With r²SCAN, we obtain for an O atom (bonded to 3 In and 1 Ga; 3.86 Å from the defect) at interstitial H (charge -1; as H on metal; nearest metals Ga at 1.8 Å, In at 2.0 Å, Zn at 2.4 Å, In at 2.5 Å and Ga at 2.8 Å) in amorphous 3:2:1 indium-gallium-zinc oxide (remark: not checked against measurements; a learned potential made the glass; usually not the lowest form at this charge; includes a lasting rearrangement of the glass; without the cell's charged background, about 0.2 eV higher per unit of positive charge; with the core hole its sign may differ) an initial-state O 1s binding-energy shift (relative to its element's mean in the defect-free film) of 0.13 eV and an initial-state O 1s binding-energy shift (relative to the same atom without the defect) of 0.06 eV. Calculations on (2,4-dimethylpentadienyl)(ethylcyclopentadienyl)ruthenium adsorbed on a full inhibitor layer of trimethoxy(propyl)silane (bound by Si(nPr)(OMe)3 + H* → SiC5H13O2* + CH4O; 2.8 per nm²), less one molecule per cell, on amorphous SiO2 with 4.1 OH per nm² (1.45 nm² cell) with transition-state theory on HSE06-D3(BJ)//r2SCAN+rVV10 (remark: not checked against measurements; one patch of a glass that a learned potential made; the slab has a lower form; with estimated vibrations) yield a Arrhenius activation energy of molecular desorption (250 °C) of 0.81 eV, a log10 of the rate constant of molecular desorption in s⁻¹ (150 °C) of 9.2, a log10 of the rate constant of molecular desorption in s⁻¹ (250 °C) of 11.1 and a log10 of the rate constant of molecular desorption in s⁻¹ (350 °C) of 12.3.